Within r2SCAN meta-GGA, Hf₈Zr₃TiN₄ (C2/m, monoclinic) is found to have a cell volume per atom of 17.3 Å³/atom. Within r²SCAN+SOC, a (010)-oriented surface of Ti₃Ir (Immm, orthorhombic) (4.4 Å thick film) is found to have a work function of 4.31 eV. Ag₄In₄TeSe₇ (P1, triclinic) was studied in DFT (PBEsol), where its formation energy referenced to the P21 phases of AgInTe₂ and AgInSe₂ equals 0.679 meV/atom. Within DFT (PBEsol), a neutral Pt vacancy (next to 10 Cu and 2 Ni) in Pt4Ni3Cu9 (Amm2) (32-atom cell, from the pure elements) is found to have a defect formation energy of 1.92 eV. Within HSE06 hybrid DFT, the (110) surface of Ti3RhZn2 (P4mm) (6.6 Å film) is found to have a work function of 4.66 eV. Within HISS, Ca₂IrPt₃Si₄ (P4̄m2, tetragonal) is found to have a D(E) averaged from about 0.4 eV below to about 0.4 eV above E_F of 0.248 states/eV per atom. Within HSE06 hybrid DFT, a (010)-oriented surface of CuPS (Pnma, orthorhombic) (3.5 Å thick film) is found to have an electron affinity χ of 3.81 eV. Pb on the Mo site (PbMo) (8-fold site) in Mo₅Ge₃C (P6₃/mcm, hexagonal) (1 out of 20) was studied in DFT-LDA (remark: doubtful: it includes the strain energy of another functional's geometry), where its substitution energy equals 3.56 eV. Within r2SCAN meta-GGA, K₂AgAuSeS (Cm, monoclinic) is found to have a bulk modulus of 27 GPa. Ru₂Al₁₁Pb (Imm2, orthorhombic) (closely spaced dopants) was studied in r²SCAN+SOC, where its D(E) averaged from about 0.4 eV below to about 0.4 eV above E_F equals 0.330 states/eV per atom. Within DFT (PBEsol), InGa5P6 (P2) is found to have a calculated largest energy gap near the Fermi level of 1.406 eV and a calculated E_gap (HOMO-LUMO) of 1.406 eV. A (010)-oriented surface of In₃Ga₂P₄Sb (Cm, monoclinic) (4.1 Å thick film) was studied in DFT (PBEsol), where its γ_surf equals 0.55 J/m^2.